DFT results

r2SCAN+rVV10 gives Lu2Te4O11 (C2/c) a net magnetization of 0.00 μB/atom. r2SCAN gives LiAl2B4 (Immm) a net magnetization of 0.00 μB/atom. r2SCAN+rVV10 predicts that Cd2SnO4 (Pbam) has a net magnetization of 0.00 μB/atom. r2SCAN predicts that YPd2Sb (Fm-3m) has a net magnetization of 0.00 μB/atom. r2SCAN predicts that HgTeO3 (Pnma) has a net magnetization of 0.00 μB/atom. r2SCAN gives K2S2O7 (C2) a net magnetization of 0.00 μB/atom. HSE06 predicts that Ba2SrMoO6 (Fm-3m) has a net magnetization of 0.00 μB/atom. r2SCAN gives KOsCuP2 (I-4m2) a net magnetization of 0.00 μB/atom. rev-vdW-DF2 predicts that (PCl3)(PI3) (P31m) has a net magnetization of 0.00 μB/atom. r2SCAN gives ZrBe (Cmcm) (remark: the magnetic order is undecided) a net magnetization of 0.00 μB/atom. r2SCAN gives Sm2TlGe2 (P4/mbm) (remark: 4f moments left out) a net magnetization of 0.00 μB/atom. r2SCAN+rVV10 predicts that K2Hg5Se6 (P1) has a net magnetization of 0.00 μB/atom. r2SCAN+D4 gives CdGa2Se4 (R-3m) a net magnetization of 0.00 μB/atom. r2SCAN gives Mg7Pt2C (I4/mmm) a net magnetization of 0.00 μB/atom. r2SCAN+rVV10 predicts that ordered CsBaAs0.5P0.5 (P4mm) has a net magnetization of 0.00 μB/atom. r2SCAN predicts that Mg2TiO4 (Cmmm) has a net magnetization of 0.00 μB/atom. HSE06 gives MgZn2N2 (P-3m1) a net magnetization of 0.00 μB/atom. HSE06 predicts that Ra2HfO4 (I4/mmm) has a net magnetization of 0.00 μB/atom. r2SCAN predicts that LiOs2Be7Si2 (R3m) has a net magnetization of 0.00 μB/atom. HSE06 gives RbH2PO3 (P1) a net magnetization of 0.00 μB/atom. r2SCAN predicts that BaTaN2 (P4/nmm) has a net magnetization of 0.10 μB/atom. r2SCAN predicts that InAlSe2S (R3m) has a net magnetization of 0.00 μB/atom. r2SCAN predicts that BeTiO3 (C2/m) has a net magnetization of 0.00 μB/atom. r2SCAN predicts that LiZnGaS2 (R3m) has a net magnetization of 0.00 μB/atom. r2SCAN+rVV10 predicts that KF3 (I4/mcm) has a net magnetization of 0.00 μB/atom. r2SCAN+rVV10 gives K4AgPbBi2 (Pm) a net magnetization of 0.00 μB/atom. r2SCAN+D4 predicts that GeWO4 (Pmmn) has a net magnetization of 0.00 μB/atom. r2SCAN+rVV10 gives Ni2SbTe2 (R-3m) a net magnetization of 0.00 μB/atom. r2SCAN+D4 predicts that PtHf2Se4S2 (C2/m) has a net magnetization of 0.00 μB/atom. r2SCAN gives ThZrN2S (P3m1) a net magnetization of 0.00 μB/atom. optB86b-vdW gives Zn2GeSe4 (I-42m) a net magnetization of 0.00 μB/atom. r2SCAN+rVV10 gives NaCaSb (P4/nmm) a net magnetization of 0.00 μB/atom.